Calculated properties

Crystal, System, Theory, Remark, Nearest-neighbor B-Cu distance (shortest) [Å], Q_Bader of solute B [e], Normal expansion relative to the clean grain boundary [Å]
fcc Cu Σ3(111)[1-10] symmetric tilt GB (coherent twin) with B solute, "interstitial solute, areal density 6.02 nm⁻²", DFT-r2SCAN, the solute's site lies off the boundary plane, 1.96, -0.28, 0.42